{"formula": "HfIn2SiO7", "sg": "Cm", "xc": "PBEsol", "conduction-band effective mass [m0]": 0.41}
{"formula": "ordered AuBr0.5Cl0.5", "sg": "I4_1md", "xc": "PBEsol", "conduction-band effective mass [m0]": 0.17}
{"formula": "ordered Cs0.5K1.5S3", "sg": "Cm", "xc": "PBEsol", "conduction-band effective mass [m0]": 0.62}
{"formula": "ordered ZnS0.2Se0.4Te0.4", "sg": "R3m", "xc": "PBEsol", "conduction-band effective mass [m0]": 0.09}
{"formula": "ordered Zn0.25Cd0.25Hg0.5S", "sg": "P-42m", "xc": "PBEsol", "conduction-band effective mass [m0]": 0.06}
{"formula": "MoW2S5Se", "sg": "Cm", "xc": "PBE+D3(BJ)", "remark": "doubtful", "conduction-band effective mass [m0]": 0.58}
{"formula": "HfGeZrTiO8", "sg": "I-4", "xc": "WC", "conduction-band effective mass [m0]": 2.39}
{"formula": "ordered Cd0.2Mg0.6Zn0.2O", "sg": "Cm", "xc": "PBE+D4", "conduction-band effective mass [m0]": 0.27}
{"formula": "Al5InN6", "sg": "C2/m", "xc": "PBEsol", "remark": "doubtful", "conduction-band effective mass [m0]": 0.39}
{"formula": "chalcopyrite SnCdP2", "xc": "PBE+D3(BJ)", "remark": "doubtful: the gap is so narrow that the bands may be inverted", "conduction-band effective mass [m0]": 0.03, "measured": "electron mass = 0.035 m_e (density-of-states)"}
{"formula": "ordered LiAlSe0.5S1.5", "sg": "Pm", "xc": "PBE", "conduction-band effective mass [m0]": 0.26}
{"formula": "rhombohedral SbI3", "xc": "PBE+D3(BJ)", "conduction-band effective mass [m0]": 0.49}